DFT results

oldhamite (CaS) by PET-OMAD, harmonic, on a structure that the potential relaxed and DFT didn't -> TO phonon frequency at Γ 230 cm⁻¹; vs measured: zone-centre TO phonon 229 cm⁻¹
IrSi$_3$ (P6$_3$mc) by LAK -> unit-cell edge length a 4.725 angstrom, cell length c 6.466 angstrom; vs measured: a = 4.35, c = 6.63 Å (hexagonal)